Computed values

The reaction Mo(CO)6 → Mo(CO)6* (between the inhibitors) at a full inhibitor layer of (dimethylamino)dimethyl(octyl)silane (bound by SiMe2(nOct)(NMe2) → SiC11H26N* + CH3*; 1.3 per nm²) on bare W(110) (1.48 nm² cell) was studied in optB88-vdW//r2SCAN+rVV10 (remark: not checked against measurements; the inhibitors move aside, over an unknown barrier; the top may be a constrained point on the way into the layer), where its transition-state energy (relative to the separated reactants) equals -0.15 eV and its activation barrier (from the adsorbed state) equals 0.69 eV. The reaction Ru(tmm)(CO)3 → C7H5O3Ru* + H* (by C-H scission; Ru(tmm)(CO)3 = tricarbonyl(trimethylenemethane)ruthenium) at a full inhibitor layer of (dimethylamino)trimethylsilane (bound by SiMe3(NMe2) → SiC5H14N* + ½ H2; 2.0 per nm²) on bare (111) face of rhodium (0.99 nm² supercell) was studied in r2SCAN+rVV10 (remark: not checked against measurements; r2SCAN+rVV10's magnetism here may be an artefact), where its transition-state energy (relative to the separated reactants) equals 0.38 eV, its activation barrier (from the adsorbed state) equals 1.18 eV, its shift of the transition-state energy by the inhibitor (inhibited less uninhibited surface, each at its best site) equals 3.90 eV and its reaction energy (from the separated reactants to the adsorbed products) equals -0.13 eV. The reaction Ru(tmm)(CO)3 → C7H5O3Ru* + H* (by C-H scission; Ru(tmm)(CO)3 = tricarbonyl(trimethylenemethane)ruthenium) at a full inhibitor layer of 1,3-dimethylimidazol-2-ylidene (bound by IMe → C5H7N2* + ½ H2; 3.8 per nm²), less one molecule per cell, on bare (0001) face of ruthenium (1.57 nm² supercell) was studied in r2SCAN+rVV10 (remark: not checked against measurements; the top may be a constrained point on the way into the layer), where its transition-state energy (relative to the separated reactants) equals -0.23 eV and its activation barrier (from the adsorbed state) equals 0.64 eV. The reaction O-H* + HfCl4 → O-HfCl3* + HCl at a full inhibitor layer of butyltrihydroxysilane (bound by Si(nBu)(OH)3 + OH* → SiC4H11O3* + H2O; 4.2 per nm²), less one molecule per cell, on OH-terminated amorphous HfO2 (6.7 OH nm⁻²) (1.19 nm² supercell) was studied in HSE06-D3(BJ)//r2SCAN+rVV10 (remark: not checked against measurements; from a constrained structure, not a true saddle; one patch of a glass that a learned potential made; the reference layer relaxed to a lower form), where its transition-state energy (relative to the separated reactants) equals -0.53 eV, its activation barrier (from the adsorbed state) equals 1.16 eV and its shift of the transition-state energy by the inhibitor (inhibited less uninhibited surface, each at its best site) equals 1.24 eV. The reaction [C4H9S]* + Ru(tmm)(CO)3 → [C4H9S]Ru(tmm)(CO)2* + CO (Ru(tmm)(CO)3 = tricarbonyl(trimethylenemethane)ruthenium) at a full inhibitor layer of butanethiol (bound by BuSH + OH* → C4H9S* + H2O; 4.1 per nm²) on amorphous MoO3 with 4.1 OH per nm² (a model of molybdenum's native oxide) (1.46 nm² cell) was studied in HSE06-D3(BJ)//r2SCAN+rVV10 (remark: not checked against measurements; from a constrained structure, not a true saddle; its electronic state is in doubt; one patch of a glass that a learned potential made), where its transition-state energy (relative to the separated reactants) equals 1.96 eV and its activation barrier (from the adsorbed state) equals 2.71 eV. The reaction MoO2Cl2 → MoO2Cl* + Cl* at a full inhibitor layer of (dimethylamino)trimethylsilane (bound by SiMe3(NMe2) → SiC5H14N* + ½ H2; 1.9 per nm²) on bare (111) face of iridium (1.59 nm² supercell) was studied in optB88-vdW//r2SCAN+rVV10 (remark: not checked against measurements; from a constrained structure, not a true saddle; the inhibitors move aside, over an unknown barrier; the top may be a constrained point on the way into the layer), where its transition-state energy (relative to the separated reactants) equals -0.28 eV and its shift of the transition-state energy by the inhibitor (inhibited less uninhibited surface, each at its best site) equals 1.52 eV. Within rev-vdW-DF2//r2SCAN+rVV10, the reaction [C6H5N]H* + Ru(EtCp)(NC4H4) → [C6H5N]Ru(NC4H4)* + EtCpH (Ru(EtCp)(NC4H4) = (ethylcyclopentadienyl)(pyrrolyl)ruthenium) at a full inhibitor layer of aniline (bound by aniline → C6H6N* + ½ H2; 4.5 per nm²), less one molecule per cell, on bare TiN(100) (1.78 nm² cell) (remark: not checked against measurements; from a constrained structure, not a true saddle) is found to have a transition-state energy (relative to the separated reactants) of 2.81 eV and an activation barrier (from the adsorbed state) of 3.34 eV. The reaction Ru(tmm)(CO)3 → Ru(tmm)(CO)2* + CO (Ru(tmm)(CO)3 = tricarbonyl(trimethylenemethane)ruthenium) at a full inhibitor layer of butylphosphonic acid (bound by BuPO3H2 + OH* → PC4H10O3* + H2O; 3.8 per nm²) on disordered RuO2 layer on Ru(0001), with 3.8 OH per nm² (a model of ruthenium's native oxide) (1.57 nm² cell) was studied in rev-vdW-DF2//r2SCAN+rVV10 (remark: not checked against measurements; from a constrained structure, not a true saddle; its electronic state is in doubt; one patch of a glass that a learned potential made), where its transition-state energy (relative to the separated reactants) equals 3.88 eV, its activation barrier (from the adsorbed state) equals 4.47 eV and its shift of the transition-state energy by the inhibitor (inhibited less uninhibited surface, each at its best site) equals 3.30 eV. Within r2SCAN+rVV10, the reaction [C6H5N]H* + MoO2(acac)2 → [C6H5N]MoO2(acac)* + Hacac (MoO2(acac)2 = bis(acetylacetonato)dioxomolybdenum) at a full inhibitor layer of aniline (bound by aniline + OH* → C6H6N* + H2O; 4.5 per nm²) on OH-terminated amorphous Al2O3 (7.2 OH nm⁻²) (1.11 nm² supercell) (remark: not checked against measurements; from a constrained structure, not a true saddle; one patch of a glass that a learned potential made; the slab has a lower form) is found to have a transition-state energy (relative to the separated reactants) of 3.90 eV. Within r2SCAN+rVV10, the reaction [C6H6N]* + Hf(MeCp)2Me2 → Me* + [C6H6N]Hf(MeCp)2Me (Hf(MeCp)2Me2 = dimethylbis(methylcyclopentadienyl)hafnium) at a full inhibitor layer of aniline (bound by aniline → C6H6N* + ½ H2; 5.4 per nm²), less one molecule per cell, on bare Cu(111) (1.48 nm² cell) (remark: not checked against measurements; a higher saddle may lie on the way; a lower path may exist; a surface atom is drawn up, over an unknown barrier; an inhibitor lifts off the surface, over an unknown barrier; an unconfirmed saddle) is found to have a transition-state energy (relative to the separated reactants) of 2.04 eV and an activation barrier (from the adsorbed state) of 2.72 eV. Within ωB97M-V//r2SCAN+rVV10, the reaction O-H* + RuCpEt(CO)2 → O-Ru(C5H5)(CO)2* + C2H6 (RuCpEt(CO)2 = dicarbonyl(cyclopentadienyl)(ethyl)ruthenium) at a full inhibitor layer of acetic acid (bound by AcOH + OH* → C2H3O2* + H2O; 3.4 per nm²) on OH-terminated amorphous SiO2 (4.1 OH nm⁻²) (1.45 nm² supercell) (remark: not checked against measurements; a higher saddle may lie on the way; a spectator ligand has slipped on or left its metal; an unconfirmed saddle; one patch of a glass that a learned potential made; the slab has a lower form) is found to have a transition-state energy (relative to the separated reactants) of 2.68 eV, an activation barrier (from the adsorbed state) of 3.47 eV and a shift of the transition-state energy by the inhibitor (inhibited less uninhibited surface, each at its best site) of 2.62 eV. The reaction MoCl5 → MoCl4* + Cl* at a full inhibitor layer of ethanol (bound by EtOH → C2H5O* + ½ H2; 5.4 per nm²) on bare (0001) face of cobalt (1.47 nm² supercell) was studied in r2SCAN+rVV10 (remark: not checked against measurements; from a constrained structure, not a true saddle; the top may be a constrained point on the way into the layer), where its transition-state energy (relative to the separated reactants) equals -1.60 eV.